[r²SCAN] Ga2Al2N3Sb (space group Cmm2): density = 5.091 g/cm³, mean distance to the nearest neighbour = 2.049 Å, lattice constant a = 6.741 Å, lattice constant b = 7.065 Å, lattice constant c = 4.892 Å, mean distance from the Sb site to its 4 nearest neighbours = 2.437 Å
[r2SCAN+rVV10] monoclinic FeOsC8O8 (space group No. 12): density = 3.007 g/cm³, mean distance to the nearest neighbour = 1.224 Å, lattice constant a = 15.36 Å, lattice constant b = 5.590 Å, lattice constant c = 6.712 Å, β of the conventional cell = 115.7 °
[r2SCAN+D3(BJ)] rhombohedral Se4O9 (space group No. 148): density = 4.675 g/cm³, mean distance to the nearest neighbour = 1.731 Å, lattice constant a = 8.985 Å, lattice constant c = 14.02 Å, mean distance from Se to its 4 nearest neighbours = 1.882 Å
[r²SCAN] cubic FrCsPb2F6 (space group No. 225): density = 6.460 g/cm³, mean distance to the nearest neighbour = 2.623 Å, lattice constant a = 9.688 Å, mean distance from Fr to its 12 nearest neighbours = 3.425 Å, mean distance from Cs to its 12 nearest neighbours = 3.425 Å
[HSE] monoclinic ZnGePSb (space group No. 9): density = 5.031 g/cm³, mean distance to the nearest neighbour = 2.429 Å, lattice constant a = 8.219 Å, lattice constant b = 8.225 Å, lattice constant c = 6.948 Å, β of the conventional cell = 125.2 °
[r²SCAN] orthorhombic Ni4MnCu3 (space group No. 42): density = 8.865 g/cm³, mean distance to the nearest neighbour = 2.463 Å, lattice constant a = 5.038 Å, lattice constant b = 7.077 Å, lattice constant c = 10.09 Å, mean distance from Cu to its 12 nearest neighbours = 2.523 Å
[r²SCAN] cubic Ni3RhSi8 (space group No. 221): density = 5.189 g/cm³, mean distance to the nearest neighbour = 2.345 Å, lattice constant a = 5.442 Å, mean distance from Ni to its 8 nearest neighbours = 2.339 Å, mean distance from Rh to its 8 nearest neighbours = 2.410 Å
[r²SCAN] cubic CaSn2 (space group No. 227): density = 5.357 g/cm³, mean distance to the nearest neighbour = 3.301 Å, lattice constant a = 8.828 Å, mean distance from the Sn site to its 6 nearest neighbours = 3.121 Å
[HSE] trigonal PbPtWO6 (space group No. 149): density = 8.862 g/cm³, mean distance to the nearest neighbour = 1.999 Å, lattice constant a = 5.249 Å, lattice constant c = 5.357 Å, mean distance from the Pb site to its 6 nearest neighbours = 2.555 Å
[r²SCAN] MoAgGa2 (space group P4/mmm): density = 9.274 g/cm³, mean distance to the nearest neighbour = 2.728 Å, lattice constant a = 4.206 Å, lattice constant c = 3.474 Å, mean distance from the Mo site to its 12 nearest neighbours = 2.810 Å
[HSE06+D3] triclinic InBrCl2 (space group No. 1): density = 3.749 g/cm³, mean distance to the nearest neighbour = 2.566 Å, lattice constant a = 6.539 Å, lattice constant b = 6.664 Å, lattice constant c = 6.548 Å, mean distance from Cl to its 2 nearest neighbours = 2.542 Å
[GGA-PBEsol] hexagonal ditungsten nitride (space group No. 194): density = 17.65 g/cm³, mean distance to the nearest neighbour = 2.170 Å, lattice constant a = 2.844 Å, lattice constant c = 10.25 Å, mean distance from the W site to its 3 nearest neighbours = 2.170 Å [measured: W2N (cubic, Fm-3m): density 17.7 g/cm³]